Calculated properties

gold (Fm-3m), free-standing 1.17 nm thick (110) film, number of atomic layers N = 8 / r2SCAN (remark: this method missed its lab check on elements' work functions) / WF: 5.01 eV
adlayer of Cp on Ir(211), lateral cell area: 1.82 nm² / rev-vdW-DF2 (remark: a forced packing, past saturation) / work function at a coverage of 4.4 per nm²: 3.94 eV / q_Bader per adsorbate (average, 4.4 nm⁻²): -0.26 e / work function at a coverage of 4.9 per nm²: 4.17 eV / q_Bader per adsorbate (average, 4.9 nm⁻²): -0.24 e
one Re atom on a substrate-free 1H-TaS2 single layer with an isolated S vacancy in the upper atomic plane of S, binding site reached from above, in-plane periodic sheet, 47 atoms per cell excluding the adatom / rev-vdW-DF2 / electron work function at the surface on the atom's side: 5.78 eV
CH adlayer on the Si-terminated C54 TiSi2(111) surface, lateral cell area: 1.36 nm² / rev-vdW-DF2 (remark: the surface itself rearranges) / work function at a coverage of 5.1 per nm²: 4.23 eV / q_Bader per adsorbate (average, 5.1 nm⁻²): -1.77 e / work function at a coverage of 8.8 per nm²: 3.92 eV / q_Bader per adsorbate (average, 8.8 nm⁻²): -1.82 e / work function at a coverage of 11.0 per nm²: 4.09 eV / q_Bader per adsorbate (average, 11.0 nm⁻²): -1.76 e
Ta (Im-3m), free-standing 0.23 nm thick (110) film, 1 atomic layer / PBEsol on rescaled r²SCAN geometries (remark: this method missed its lab check on elements' work functions) / WF: 4.89 eV
an adlayer of CH3 on Al/Co-terminated CoAl(110), 0.91 nm² cell / rev-vdW-DF2 / work function at a coverage of 1.1 per nm²: 4.65 eV / q_Bader per adsorbate (average, 1.1 nm⁻²): -0.58 e / work function at a coverage of 3.3 per nm²: 4.06 eV / q_Bader per adsorbate (average, 3.3 nm⁻²): -0.60 e / work function at a coverage of 4.4 per nm²: 3.79 eV / q_Bader per adsorbate (average, 4.4 nm⁻²): -0.61 e
zirconium nitride (Fm-3m), free-standing 0.44 nm diameter [111] nanowire, 10 atoms per unit cell, composition Zr5N5 / RPBE on rescaled r²SCAN geometries (remark: this method missed its lab check on elements' work functions; counted from a Fermi level inside its gap) / WF: 2.90 eV
C6H6 adlayer on the Si-terminated MoSi2(112) surface (tetragonal phase), lateral cell area: 1.65 nm² / rev-vdW-DF2 / work function at a coverage of 0.6 per nm²: 4.35 eV / q_Bader per adsorbate (average, 0.6 nm⁻²): -1.00 e / work function at a coverage of 1.2 per nm²: 4.26 eV / q_Bader per adsorbate (average, 1.2 nm⁻²): -1.01 e / work function at a coverage of 1.8 per nm²: 4.27 eV / q_Bader per adsorbate (average, 1.8 nm⁻²): -1.01 e